DFT results

Task: estimate the harmonic transition-state theory on optB88-vdW//rev-vdW-DF2 result for the reaction C2H5* + O* → C2H4* + OH* on the Rh(100) surface (remark: the same calculation in rev-vdW-DF2 missed its lab check on barriers; a lower path, on which other bonds change too, may exist).
Answer: log10 of the forward rate constant in s⁻¹ (200 °C, per site at unit coverages) 5.1, log10 of the forward rate constant in s⁻¹ (300 °C, per site at unit coverages) 6.3, log10 of the forward rate constant in s⁻¹ (400 °C, per site at unit coverages) 7.2 and log10 of the backward rate constant in s⁻¹ (300 °C, per site at unit coverages) 2.9

Task: estimate the harmonic transition-state theory on RPBE//rev-vdW-DF2 result for Si3H8* → SiH3SiH2* + SiH3* on the (111) face of NiSi, Ni/Si-terminated, with 1.3 iPr-amd nm⁻² preadsorbed (1.54 nm² cell, iPr-amd: N,N'-diisopropylacetamidinate) (remark: an adsorbed state may be short-lived; only a state on top of the layer, and a chemisorbed one may have been missed; it may split as it lands; the layer rearranges into a higher form than its reference, and a lower one may exist; the reactant is unbound in this method, so this means little).
Answer: log10 of the forward rate constant in s⁻¹ (200 °C) -8.2, log10 of the forward rate constant in s⁻¹ (300 °C) -4.9 and log10 of the forward rate constant in s⁻¹ (400 °C) -2.6

Task: estimate the harmonic transition-state theory on RPBE//rev-vdW-DF2 result for the reaction Mo(CH2CHCH2)4* + O* → Mo(CH2CHCH2)3(CH2CHCH)* + OH* on Mo(110) precovered with 9.1 O per nm² (1.75 nm² cell) (remark: may be too fast, as any rise to the separated fragments isn't counted).
Answer: log10 of the forward rate constant in s⁻¹ (200 °C, per site at unit coverages) -5.7, log10 of the forward rate constant in s⁻¹ (300 °C, per site at unit coverages) -2.4 and log10 of the forward rate constant in s⁻¹ (400 °C, per site at unit coverages) 0.0

Task: estimate the harmonic transition-state theory on rev-vdW-DF2 result for dissociation of adsorbed Pt(cyclo[C(CH2)CHCHCHCH]) into Pt* and cyclo[C(CH2)CHCHCHCH]* on Pt(111) (remark: this method missed its lab check on barriers; an adsorbate's ring lies on the surface, and has nearly left its metal).
Answer: log10 of the forward rate constant in s⁻¹ (200 °C) 8.4, log10 of the forward rate constant in s⁻¹ (300 °C) 9.1 and log10 of the forward rate constant in s⁻¹ (400 °C) 9.6

Task: estimate the harmonic transition-state theory on RPBE//rev-vdW-DF2 result for the elementary step HCOOH* → HCO* + OH* on the Ru(0001) surface precovered by para-cymene (0.6 per nm²) (1.59 nm² cell, cymene: p-cymene).
Answer: log10 of the forward rate constant in s⁻¹ (200 °C) 6.1, log10 of the forward rate constant in s⁻¹ (300 °C) 7.2 and log10 of the forward rate constant in s⁻¹ (400 °C) 7.9

Q: What does harmonic transition-state theory on r²SCAN+rVV10//rev-vdW-DF2 give for the reaction Co(CH3CH(CH3)NCHCNCH(CH3)CH3)* → Co* + CH3CH(CH3)NCHCNCH(CH3)CH3* on Co/Si-terminated CoSi2(110) (remark: the same calculation in rev-vdW-DF2 missed its lab check on barriers; an earlier saddle may be higher)?
A: The log10 of the forward rate constant in s⁻¹ (200 °C) is 10.3, the log10 of the forward rate constant in s⁻¹ (300 °C) is 10.7, the log10 of the forward rate constant in s⁻¹ (400 °C) is 11.0 and the log10 of the backward rate constant in s⁻¹ (300 °C, per site at unit coverages) is 3.8.

Q: What does harmonic transition-state theory on rev-vdW-DF2 give for the reaction Ir(acac)3* → Ir(CH3C(O)CHC(CH2)O)(acac)2* + H* on Ir(100) (acac: acetylacetonate) (remark: this method missed its lab check on barriers)?
A: The log10 of the forward rate constant in s⁻¹ (200 °C) is 7.1, the log10 of the forward rate constant in s⁻¹ (300 °C) is 8.1, the log10 of the forward rate constant in s⁻¹ (400 °C) is 8.8, the log10 of the backward rate constant in s⁻¹ (300 °C, per site at unit coverages) is -6.3 and the log10 of the reaction probability per collision from the gas (300 °C) is 0.0.

Task: estimate the harmonic transition-state theory on rev-vdW-DF2 result for the reaction C5H6* → C5H5* + H* on the Al-terminated NiAl(100) surface (remark: this method missed its lab check on barriers).
Answer: log10 of the forward rate constant in s⁻¹ (200 °C) 2.8, log10 of the forward rate constant in s⁻¹ (300 °C) 4.8, log10 of the forward rate constant in s⁻¹ (400 °C) 6.2, log10 of the backward rate constant in s⁻¹ (300 °C, per site at unit coverages) 2.0 and log10 of the reaction probability per collision from the gas (300 °C) 0.0